Computed values

According to r2SCAN, the Cu-In compound Cu5In [#65] has a λ_dip (reflectance) of 460 nm and a R at the reflectance dip of 47 %.

At the r2SCAN level, C15 ScFe2 shows a λ_dip (reflectance) of 390 nm and a R at the reflectance dip of 45 %.

According to r2SCAN, the copper tantalum sulfide CuTaS2 [#186] has a λ_dip (reflectance) of 400 nm and a R at the reflectance dip of 31 %.

At the r2SCAN level, the La-Au compound La4Au [#139] shows a λ_dip (reflectance) of 630 nm and a R at the reflectance dip of 61 %.

At the r2SCAN level, the manganese bismuth telluride Mn2BiTe [#187] shows a λ_dip (reflectance) of 470 nm and a R at the reflectance dip of 45 %.

According to r2SCAN, the Ba-Mg-In compound BaMg3In2 [#194] has a λ_dip (reflectance) of 480 nm and a R at the reflectance dip of 56 %.

According to r2SCAN, HfPd3Zn2 [P-3m1] has a λ_dip (reflectance) of 400 nm and a R at the reflectance dip of 36 %.

According to r2SCAN, the Mg-Ti-Zn compound Mg4TiZn5 [#123] has a λ_dip (reflectance) of 420 nm and a R at the reflectance dip of 66 %.

At the r2SCAN level, the zirconium bismuth antimonide Zr2BiSb2 [#127] shows a λ_dip (reflectance) of 440 nm and a R at the reflectance dip of 48 %.

At the r2SCAN level, the iron aluminum silicide Fe6AlSi5 [#71] shows a λ_dip (reflectance) of 450 nm and a R at the reflectance dip of 43 %.

At the r2SCAN level, the Sc-Pt-Al-Sn compound Sc3PtAl3Sn2 [#189] shows a λ_dip (reflectance) of 440 nm and a R at the reflectance dip of 45 %.

At the r2SCAN level, the calcium lanthanum platinum silicide CaLaPtSi3 [#69] shows a λ_dip (reflectance) of 720 nm and a R at the reflectance dip of 43 %.

According to r2SCAN, hexagonal Ni2In [#194] has a λ_dip (reflectance) of 470 nm and a R at the reflectance dip of 33 %.

According to r2SCAN, LaHfTiIr2 [I-4m2] has a λ_dip (reflectance) of 460 nm and a R at the reflectance dip of 43 %.

At the r2SCAN level, NiSiAsP2 [#8] shows a λ_dip (reflectance) of 410 nm and a R at the reflectance dip of 42 %.

At the r²SCAN+rVV10 level, Sn3Ge2Te6 [#166] shows a λ_dip (reflectance) of 450 nm and a R at the reflectance dip of 61 %.

At the r²SCAN+rVV10 level, the barium gold phosphide Ba3Au2P4 [#12] shows a λ_dip (reflectance) of 410 nm and a R at the reflectance dip of 33 %.

At the r2SCAN level, the Sc-Pt-Au compound Sc3Pt2Au [#123] shows a λ_dip (reflectance) of 450 nm and a R at the reflectance dip of 16 %.

According to r2SCAN, the yttrium cobalt nickel germanide YCoNiGe2 [#119] has a λ_dip (reflectance) of 490 nm and a R at the reflectance dip of 36 %.

According to r2SCAN, the Ca-Au-Bi compound Ca2Au3Bi [#191] has a λ_dip (reflectance) of 550 nm and a R at the reflectance dip of 36 %.

At the r2SCAN level, the La-Cu-Al compound LaCuAl5 [#123] shows a λ_dip (reflectance) of 690 nm and a R at the reflectance dip of 57 %.

At the r²SCAN+rVV10 level, Sr2Pt [C2/m] shows a λ_dip (reflectance) of 440 nm and a R at the reflectance dip of 31 %.

At the r2SCAN level, the Y-Zn-Sn compound Y2Zn6Sn3 [#189] shows a λ_dip (reflectance) of 410 nm and a R at the reflectance dip of 61 %.

At the r2SCAN level, the La-Ti-Ir compound LaTi2Ir2 [#139] shows a λ_dip (reflectance) of 450 nm and a R at the reflectance dip of 38 %.

According to r2SCAN, the calcium palladium zinc germanide Ca2PdZn3Ge4 [#115] has a λ_dip (reflectance) of 480 nm and a R at the reflectance dip of 47 %.

According to r2SCAN, Rh2Zn4GeSi [#187] has a λ_dip (reflectance) of 620 nm and a R at the reflectance dip of 44 %.

According to r²SCAN+rVV10, the barium copper bismuth arsenide BaCuBiAs [#129] has a λ_dip (reflectance) of 510 nm and a R at the reflectance dip of 25 %.

At the r²SCAN+rVV10 level, the Y-Fe compound YFe [#194] shows a λ_dip (reflectance) of 460 nm and a R at the reflectance dip of 47 %.

At the r2SCAN level, YCuSbO [#129] shows a λ_dip (reflectance) of 600 nm and a R at the reflectance dip of 12 %.

At the r²SCAN+rVV10 level, La7Bi2SbN2 [#139] shows a λ_dip (reflectance) of 650 nm and a R at the reflectance dip of 26 %.

According to r2SCAN, Zr3CdH [Pm-3m] has a λ_dip (reflectance) of 460 nm and a R at the reflectance dip of 42 %.

At the r²SCAN+rVV10 level, the Ca-Ag-Bi compound CaAgBi2 [#129] shows a λ_dip (reflectance) of 520 nm and a R at the reflectance dip of 27 %.